First-principles data

At the r2SCAN on HSE06 geometries level, Be$_\text{B}$-V$_\text{N}$ in hexagonal BN (at the measured lattice, charge -1, spin 1/2, about C2v symmetry, nucleus: B with 3 N at 1.43 to 1.44 Å, 2.47 Å from the atom with the most spin) shows a quadrupole coupling eQVzz/h of ¹¹B of 3.56 MHz and a net spin on the atom (in its Voronoi cell) of 0.050 electrons.